Calculated properties

compound, space group, theory, result
ZnWO₄(010)/Ag₂SiS₃(001) interface, -, r2SCAN+rVV10 with HSE06 band edges, valence band discontinuity ΔE_v (positive if higher in the film) -2.01 eV; conduction band discontinuity ΔE_c (positive if higher in the film) -0.165 eV
Bi₂Cd₂O₇, Fd3̄m, r2SCAN meta-GGA, in-plane strain ε at the best symmetry-conserving match to a cubic LaAlO₃(001) substrate 0.30 %; area of the smallest supercell lattice-matched to cubic LaAlO₃(001) within 2% 57 Å²; epitaxial strain on cubic LaAlO₃(001) (best simple lattice match that preserves symmetry) 0.30 %; misfit strain for the best simple match to cubic LaAlO₃(001) 0.3 %